W(C2H5)F2 adsorbed on W(110)
functional: rev-vdW-DF2
Bader charge on the adsorbate (net): -0.69 e
ΔWF on adsorption, 1.14 nm² per adsorbate: 0.24 eV
highest-frequency harmonic mode of the adsorbate: 3007 cm-1

surface reaction Al(C$_{2}$H$_{5}$)$_{2}$* + IrCl(CO)$_{3}$* ⟶ Al(C$_{2}$H$_{5}$)$_{2}$Cl* + Ir(CO)$_{3}$* on the Al/Ir-terminated IrAl(110) slab
functional: harmonic transition-state theory on rev-vdW-DF2
remark: this method missed its lab check on barriers; only an estimate, as no saddle converged
lg(k$_{f}$/s⁻¹) at 200 °C, site-normalised, unit coverages: 13.0
lg(k$_{f}$/s⁻¹) at 300 °C, site-normalised, unit coverages: 13.1
lg(k$_{f}$/s⁻¹) at 400 °C, site-normalised, unit coverages: 13.1
base-10 logarithm of the per-site reverse rate constant in s⁻¹ at 300 °C and unit coverages: 5.6

Ni_4 adsorbed on a 2D h-BN monolayer, most stable structure that is 3D or stands on the surface
functional: r2SCAN+rVV10
shortest Ni-Ni distance in the cluster: 2.24 Å
shortest adsorbate–N(surface) distance: 2.00 Å
net Bader charge of the cluster: 0.34 e
net Hirshfeld spin moment of the cluster: 2.2 Bohr magnetons
cluster/support interaction energy with the isolated cluster kept at its adsorbed geometry (positive for attraction): 2.02 eV

polar orthorhombic HfO$_{2}$ (space group Pca2_1) with 12.5% of the cations replaced by Gd and 12.5% by Nb, fully relaxed, one Hf$_{24}$Gd$_{4}$Nb$_{4}$O$_{64}$ SQS, uniform shift-across (SA) switching path through Pbcm, O passing through the cation planes
functional: r²SCAN
remark: the same calculation in r2SCAN+rVV10 missed its lab check; real films switch at far lower fields
intrinsic E$_{c}$ from the steepest slope of the path (forward): 16.2 MV/cm
homogeneous-switching coercive field from the path's steepest slope, backward: 16.6 MV/cm

InGaZnO$_{4}$ (amorphous, low density, 5.53 g/cm³), In atom (neighbours O at 2.07, 2.09, 2.13, 2.14 and 2.24 Å; nearest metal In at 3.01 Å; 5.65 Å from the defect) at an O vacancy (charge +1; the missing O was bonded to 3 In; nearest metals In at 1.9 Å, In at 2.0 Å, In at 2.6 Å, Ga at 2.9 Å and In at 3.1 Å)
functional: r²SCAN
remark: a learned potential made the glass; this form is never the stable one in HSE06
s contribution to the local spin moment in the PAW sphere: 0.001 electrons
p-projected spin density integrated over the atomic PAW sphere: 0.000 electrons
l = 2 spin population in the atom's PAW augmentation sphere: 0.001 electrons

atomically adsorbed titanium on the silicon-terminated (210) face of TiSi (indexed with b < c < a)
functional: rev-vdW-DF2
remark: this method missed its lab check
formation energy against Ti(s): 1.12 eV

Y-doped zinc-blende AlN (50% of cations replaced), cell and ions relaxed to zero stress, single Al$_{24}$Y$_{24}$N$_{48}$ SQS cell
functional: r²SCAN
remark: not checked against measurements
ΔE vs. wurtzite (B4): 163.1 meV per formula unit

reaction Ir(Me-amd)(CO)2(g) + 1/4 O2(g) → Ir(s) + CH3NC(CH3)NCH2(g) + 2 CO(g) + 1/2 H2O(g), Me-amd: N,N'-dimethylacetamidinate
functional: ωB97M-V with measured sublimation enthalpies
remark: this method missed its lab check
ΔH_298K for the reaction: 0.46 eV

180° DW on (21-30) in wurtzite-type Al$_{0.917}$Sc$_{0.083}$N, kinked IDB*, kink spacing 2½ cells, migrating by kink motion, single random configuration of 216 sites
functional: PBEsol on r2SCAN+rVV10 geometries
remark: not checked against measurements
σ$_{DW}$: 247 mJ/m²

clean (11-20)-oriented GaN surface, reaction InCH3(g) → InCH3* (adsorption of a growth species), lateral cell area of 1.14 nm²
functional: RPBE//r2SCAN+rVV10
remark: not checked against measurements; includes a rearrangement of the surface
reaction energy for adsorption (negative if exothermic): -1.21 eV

aqueous cleavage of the Si-Si bond of SiF-Si at a corner of a ten-atom cage cut from silicon and capped with H, as on a (111) face (a cluster model of silicon) by water, 3 additional explicit water molecules, pure water, associative mechanism
functional: ωB97M-V/SMD//B3LYP-D4
remark: this method missed its lab check; the change with temperature is unreliable; a lower path may exist
Δ‡G at 80 °C (greatest increase from the reactants or any preceding local minimum): 110.4 kJ/mol
log₁₀(k$_{TST}$/s⁻¹) per bond (pure H₂O, 80 °C): -3.5
Δ‡G at 160 °C (greatest increase from the reactants or any preceding local minimum): 123.6 kJ/mol
log₁₀(k$_{TST}$/s⁻¹) per bond (pure H₂O, 160 °C): -1.9

amorphous SiO$_{2}$ with one OH group per six Si atoms (Si$_{36}$O$_{75}$H$_{6}$ model), reaction Si-OH + H2O → Si-OH + H2O of one molecule with one Si-OH bond, mean of representative bonds, n = 3
functional: PBE0-D3(BJ) on r2SCAN+rVV10 geometries
remark: barely checked against measurements; the glass is a bond-switching model; probably about 0.2 eV too low, to judge by coupled cluster on molecules
TS energy (relative to the isolated molecule and bare glass): 0.98 eV

a shorted capacitor of wurtzite ZnO (0001) between N-ended NbN(111) electrodes, 8 cation planes thick, rock-salt NbN strained to fit the film, abrupt single-domain model
functional: r2SCAN+rVV10
remark: not checked against measurements; an electrode reconstructed; sensitive to the k-mesh; carriers spilled into the film in r2SCAN+rVV10, so barriers and fields reflect a pinned band edge, not the interface
displacement field D in the middle of the film: 87.7 μC/cm²

cubic aluminum arsenide, B interstitial (B$_\text{i}$), 1×10²⁰ cm⁻³ of defects in the +1 charge state, neglecting phonon-carrier scattering
functional: PBEsol (partly with r2SCAN force constants) + T-matrix and Boltzmann transport
remark: the same calculation in r2SCAN missed its lab check on dopants that give free carriers; the defect's scattering is probably a little low; from a small supercell, whose images affect the defect strongly; rough, as a distortion around the defect is nearly unstable; rough, as it relaxed to another structure than r2SCAN's; that move may be an artifact of one k-point
suppression of the phonon thermal conductivity at 300 K: 62 %
excess thermal resistivity at 300 K: 23 m K/kW

a-Si:H (10% H, H$_{12}$Si$_{108}$ cell), reaction Si-Si + H2O → Si-OH + H-Si of one molecule with one Si-Si bond, at one 2.43 Å bond picked for a low transition state and for a low product, with the attacked Si bonded to 4 Si, and the leaving Si to 4 Si at angles of 62°, 91° and 119° to the bond
functional: r2SCAN+rVV10
remark: this method missed its lab check on reaction energies; a learned potential made the glass; some cells of the glass have a lower form
Δ$_{r}$G at 25 °C and gas partial pressures of 1 bar each: -1.44 eV
Δ$_{r}$G at 400 °C and gas partial pressures of 1 bar each: -0.85 eV
Δ$_{r}$G at 900 °C and gas partial pressures of 1 bar each: -0.11 eV

ordered Hf$_{0.5}$Zr$_{0.5}$O$_{2}$ in Pc, No. 7, Hf-site La (LaHf), polar orthorhombic phase, Hf and Zr in alternate (001) planes, charge +2, spin 3/2, about C1 symmetry, nucleus: Zr with 7 O at 2.03 to 2.28 Å, 7.65 Å from the atom with the most spin
functional: r2SCAN on HSE06 geometries
remark: a lower, rearranged state exists; the defect's images may have set the spin's place; the isotropic part is numerically unsure by about 3 MHz; the isotropic part lacks core polarization; in a test radical the isotropic part was over 25% off the all-electron value
⁹¹Zr isotropic hyperfine coupling constant: -4.00 MHz

θ-CuAl2 in I4/mcm, Pt on Cu's site
functional: GGA-PBEsol
remark: not checked against measurements
Ω$_{rel}$: 5.3 Å^3
strain derivative of the formation energy under tensile biaxial strain in the (001) plane: -32 meV/%
dE_f/dε (uniaxial stress ∥ [100], tensile ε > 0): -11 meV/%

Ta(N(CH$_{3}$)$_{2}$)3 → Ta(N(CH$_{3}$)$_{2}$)2 + N(CH$_{3}$)$_{2}$ (all species adsorbed, TaSi$_{2}$(10-12), Si termination)
functional: harmonic transition-state theory on r2SCAN+rVV10//rev-vdW-DF2
remark: the same calculation in rev-vdW-DF2 missed its lab check on barriers; the barrier may be too low, as DFT didn't follow the whole path
base-10 logarithm of the forward reaction rate constant in s⁻¹ at 200 °C: 7.5
base-10 logarithm of the forward reaction rate constant in s⁻¹ at 300 °C: 8.5
base-10 logarithm of the forward reaction rate constant in s⁻¹ at 400 °C: 9.2
base-10 logarithm of the per-site reverse rate constant in s⁻¹ at 300 °C and unit coverages: 4.8

N at the coincidence interface of Ru(0001) with O-terminated α-quartz SiO2(0001), one solute atom per 0.82 nm², matched at 13:4 surface cells, rotated by 13.9°, SiO2 strained by -0.9% and -0.9%
functional: RPBE
remark: the same calculation in r2SCAN missed its lab check; an idealized interface, with no sites tried inside the SiO2; the fracture surfaces are metastable; the bare oxygen-rich face may have a lower form
Rice-Wang change in work of separation per solute atom, solute on the Ru fracture surface (negative if embrittling): -1.21 eV

SiBr$_{4}$ on mono-H-terminated Si(100)-(2×1), both dimer atoms carrying one H each, intact molecule, surface coverage 0.85 nm^-2
functional: r2SCAN+rVV10
deformation energy of the surface: 0.01 eV
deformation energy of the adsorbate: 0.00 eV
ΔE$_{int}$ of the deformed adsorbate and slab: -0.37 eV
E$_{c}$^nl contribution to E$_{ads}$: -0.30 eV
ZPE change on adsorption: 0.01 eV
largest harmonic wavenumber of the adsorbed species: 487 cm-1

single Cr atom on freestanding 1H-WS$_{2}$ monolayer with one S vacancy in the top S layer
functional: HSE06+rVV10 on r2SCAN+rVV10 geometries
remark: not checked against measurements; assumes that the spin changes freely
out-of-plane diffusion barrier across the sheet from the top side, from the landing site: 5.44 eV
E$_{b}$(bottom→top) through the sheet, referenced to the landing site: 4.17 eV

ZrO$_{2}$:Mg (Pca2₁, 9.38% cation-site substitution, 4.69% of O sites vacant for charge balance), fully relaxed, one Zr$_{29}$Mg$_{3}$O$_{61}$ SQS, uniform shift-across (SA) switching path through Pbcm, O passing through the cation planes
functional: GGA-PBEsol
remark: not checked against measurements; a more distorted form of the stress-free polar phase is lower
polarization switching barrier: 139.4 meV per formula unit
total energy change on polarization reversal with the dopant configuration frozen: 29.9 meV per formula unit
P$_{s}$ = ΔP/2 along the c axis: 72.6 μC/cm²

rocksalt zirconium mononitride in Fm-3m, No. 225, migration of the Ta$_\text{Zr}$–v$_\text{Zr}$ pair, path: the lowest for long-range travel
functional: GGA-PBEsol
remark: a rival form or path lies close; not checked against measurements
lowest eigenvalue of the saddle-point elastic dipole tensor relative to the orientation-averaged ground state (positive for lattice expansion): 4.9 eV
middle eigenvalue of ΔP = P$_{saddle}$ − ⟨P$_{ground}$ state⟩, with ⟨ ⟩ the average over orientations (positive for lattice expansion): 10.0 eV
max. principal value of the migration dipole tensor, transition state minus orientational average of the ground state (> 0 for expansion): 29.2 eV

N on Te's site in free-standing monolayer 2H-MoTe2
functional: HSE
highest accessible stable charge state q: 0.00 e
minimum stable defect charge q$_{min}$: -1 e